First-principles data

Compound, Space group, Method, Result
Cl1 F5 N1 Re1, "P21/m, No. 11", r²SCAN+rVV10, ⟨q_Bader⟩(Re) 3.14 e; ⟨q_Bader⟩(N) -0.76 e; ⟨q_Bader⟩(Cl) 0.59 e; ⟨q_Bader⟩(F) -0.60 e
K1 Pu1 S1 Te1, "R3m, No. 160", r²SCAN+rVV10, net spin moment 1.25 μB/atom
O1 P3 Sr3 Ta1, "Pnma, No. 62", HSE, calculated minimum direct band gap 2.01 eV; calculated electronic band gap E_g with SOC included 1.98 eV; calculated direct band gap with SOC 2.01 eV
Cs1 O3 Rb1 Ti1, "C2/c, No. 15", r²SCAN, volume per atom 19.3 Å3/atom
Ni2MnF6, P-31m, r²SCAN+U, B/G ratio 2.64; P-wave velocity V_P 5.84 km s⁻¹; transverse wave speed c_T 2.93 km s⁻¹; Debye sound velocity v_D 3.29 km s⁻¹; θ_Debye 432 K; κ_min 1.3 W/m·K
Ga4 Ge1 Mg2, "I4/mmm, No. 139", r²SCAN, ⟨q_Bader⟩(Mg) 1.58 e; ⟨q_Bader⟩(Ga) -0.56 e; ⟨q_Bader⟩(Ge) -0.94 e
Al2 Ga4 Sc3, "C2/m, No. 12", r²SCAN, occupation n_3d per Sc atom 2.0; band center ε_3d − E_F of occupied Sc states -1.89 eV; occupation n_4s per Ga atom 1.0; band center ε_4s − E_F of occupied Ga states -7.37 eV; occupation n_4p per Ga atom 2.4; band center ε_4p − E_F of occupied Ga states -3.40 eV
Y2MnInC, P4/mmm, r²SCAN, average spin moment per Mn atom including induced moments 3.46 μ_B
Al2 Br8 Na1 Rb1, "R-3, No. 148", r²SCAN+rVV10, m_e* in the ab plane 0.35 m_e; conduction-band effective mass along c 0.40 m_e
C8H4O4Sn, "C2, No. 5", r²SCAN+rVV10, ⟨q_Bader⟩(Sn) 1.47 e; ⟨q_Bader⟩(H) 0.08 e; ⟨q_Bader⟩(C) 0.41 e; ⟨q_Bader⟩(O) -1.26 e
Hf2Ta3Ge4, P21/c, r²SCAN, ⟨q_Bader⟩(Hf) 1.45 e; ⟨q_Bader⟩(Ta) 0.81 e; ⟨q_Bader⟩(Ge) -1.33 e
Nd1 Ni2 Sb2, "I4/mmm, No. 139", r²SCAN, average QTAIM atomic volume of Nd 21.2 Å3; average QTAIM atomic volume of Ni 14.8 Å3; average QTAIM atomic volume of Sb 24.8 Å3